r2SCAN+rVV10+SOC predicts that Tl2Pb2S3 [C2/m] (+2% biaxial strain in the (001) plane, other dimensions held) has an elastic strain energy of 6.110 meV per atom and a mean in-plane normal stress in the tension-positive convention of 1.692 GPa.
r²SCAN gives cesium lithium telluride (CsLiTe) [P-6m2] an electron effective mass m* of 0.32 m_e.
GGA-PBEsol predicts that the Ta-Nb-Ru compound Ta2NbRu [P4/mmm] (-2.25% biaxial strain in (100), no Poisson relaxation) has a calculated E_gap of 0.00 eV.
GGA-PBEsol predicts that MgNb2Ni3 [P4/mmm] (remark: without LO-TO splitting) has a top zone-centre optical mode of 290 1/cm.